the cesium cadmium thallium chloride CsCdTlCl6 (P312) was studied in DFT (PBEsol) (remark: doubtful), where its harmonic average of the effective mass of holes over crystal directions equals 7.315 m_0.
the yttrium copper molybdenum oxide YCuMo2O8 (P-1) was studied in SOGGA, where its harmonic average of the effective mass of holes over crystal directions equals 1.996 m_0.
the barium strontium zirconium oxide Ba5SrZrO8 (Immm) was studied in DFT (PBEsol), where its harmonic average of the effective mass of holes over crystal directions equals 0.933 m_0, its isotropic shear modulus μ (Hill approximation) equals 43.75 GPa, its E_Hill equals 111.6 GPa, its max. Γ phonon freq. (computed cell) equals 543.1 cm⁻¹, its mixing enthalpy with respect to Fm-3m Sr6ZrO8 and Fm-3m Ba6ZrO8 equals 10.81 meV/atom and its ν (Hill average) equals 0.275.
K2CdBr2Cl2 (C2/m) was studied in vdW-DF2, where its harmonic average of the effective mass of holes over crystal directions equals 1.458 m_0, its isotropic shear modulus μ (Hill approximation) equals 8.47 GPa, its E_Hill equals 22.19 GPa, its max. Γ phonon freq. (computed cell) equals 219.3 cm⁻¹, its ν (Hill average) equals 0.309 and its polycrystalline P-wave velocity equals 3.148 km s⁻¹.
ZrSn2Se6 (P-3m1) was studied in r2SCAN-L, where its harmonic average of the effective mass of holes over crystal directions equals 0.326 m_0.
the magnesium cadmium zinc selenide MgCdZn3Se5 (R3m) was studied in DFT (PBEsol), where its harmonic average of the effective mass of holes over crystal directions equals 0.320 m_0, its isotropic shear modulus μ (Hill approximation) equals 21.23 GPa, its E_Hill equals 56.70 GPa, its second-order elastic constant C11 equals 86.53 GPa and its second-order elastic constant C12 equals 44.25 GPa.
Within HSE06 hybrid DFT, Sr2NF (Fd-3m) (remark: doubtful) is found to have a harmonic average of the effective mass of holes over crystal directions of 5.207 m_0.
Within r2SCAN+D3(BJ), GaBNAs (P-6m2) is found to have a harmonic average of the effective mass of holes over crystal directions of 0.190 m_0.